Computed values

formula; symmetry; system; theory; log10 of the free holes per cm³ at 300 K
zinc-blende ZnSe; F-43m; density: 18, kelvin: 300, masses: electron 0.13 hole 1.97; py-sc-fermi; 17.2
wurtzite zinc(II) oxide; P63mc; density: 18, kelvin: 300, masses: electron 0.2 hole 2.94; py-sc-fermi; 12.7
Mg3ZnO4; I4/mmm; density: 18, kelvin: 300, masses: electron 0.34 hole 3.21; py-sc-fermi; 15.8
rutile GeO2; P42/mnm; density: 18, kelvin: 300, masses: electron 0.27 hole 1.37; py-sc-fermi; 11.6